First-principles data

a-SiO₂/largely crystalline HfO₂ with a layer of (Al,Hg)O_x, Al:Hg = 50:50 by r²SCAN with HSE06's opening (remark: a learned potential made the glass) => calculated band gap of the slab 2.969 eV
amorphous SiO2/largely crystalline HfO2 with an oxide layer of 50% Sc and 50% Te by r²SCAN with HSE06's opening (remark: a learned potential made the glass) => calculated band gap of the slab 4.379 eV